DFT results

r2SCAN+rVV10 run on monoclinic LiUBr6 (space group C2, no. 5) finished: conduction-band effective mass along b = 16 mₑ, electron m* (∥ a) = 31 mₑ